Calculated properties

## tetragonal Sc2CrIr5B2 (P4/mbm)
PBEsol results
density of states within about 0.4 eV of the Fermi level: 0.506 states/eV per atom
spin polarisation near the Fermi level: 59.78 %
largest spin moment on one atom: 2.299 μB

## 2H-NbSe2, substitutional Ru on the Nb site, 1 of 8 replaced
r2SCAN-L results
remark: doubtful: the average over energy may be far from the value at the Fermi level itself, and can even change the other way
density of states within about 0.4 eV of the Fermi level: 0.520 states/eV per atom